Computed values

Calculations on a two-dimensional structure of monoclinic SSb$_2$SeTe (No. 10) (thickness of 3 layers) with HSE06@PBE yield a computed VBM–CBM gap of 0.92 eV.
With SCAN, we obtain for orthorhombic CuPdSn$_8$ (No. 21) (remark: doubtful: it includes the strain energy of another functional's geometry) an energy of mixing ΔE$_{mix}$ (reference states: CuSn$_4$ and PdSn$_4$, both in space group Ccce) of 0.221 meV per atom.
When B2Nb3 (P4/mbm) is measured, the work function is 3.3 eV (thermionic emission). With DFT-PBE, we obtain for the tetragonal B$_2$Nb$_3$ (100) surface (No. 127) (12.3 Å thick) an E$_{vac}$ − E$_F$ of 3.45 eV.
With DFT-PBEsol, we obtain for a (11-20) film of NbSiC2 (about 8 Å thick, with Ta for the outermost Nb) a Fermi-level density of states of 0.242 states/eV per atom.
Calculations on a two-dimensional structure of monoclinic HfS$_4$Sn (No. 12) (thickness of 3 layers) with rSCAN yield a computed VBM–CBM gap of 0.50 eV.
With PBE+D3(BJ), we obtain for trigonal ordered InTe$_{0.25}$Se$_{0.5}$S$_{0.25}$ (No. 156) a bulk modulus of 28 GPa.
Calculations on Al substituting for Ga in Ga4AsN3 (P-43m) (1 in 16) with DFT-PBE (remark: doubtful: it includes the strain energy of another functional's geometry) yield a substitutional energy of -1.36 eV.
With DFT-PBE, we obtain for rhombohedral BiC$_2$Nb (No. 160) a computed VBM–CBM gap of 0.33 eV.